At the r²SCAN+rVV10 level, hydroxylated bixbyite Y2O3(111), with 3.1 bridging OH per nm², after replacing 2.1 OH per nm² by Br (1.94 nm² cell) shows a number of back bonds broken in the simulation cell of 0.
According to PBEsol on HSE06 geometries, Mn on Ge's site in rutile GeO2 (P42/mnm) (charge -1, spin 2, about D2h symmetry, nucleus: Ge with 6 O at 1.81 to 1.92 Å, 3.45 Å from the atom with the most spin, mean of 4 alike) (remark: the isotropic part lacks core polarization) has an isotropic hyperfine coupling A_iso of the ⁷³Ge nucleus of -9.59 MHz and an anisotropic ⁷³Ge hyperfine coupling constant b (A∥ = a + 2b) of -0.08 MHz.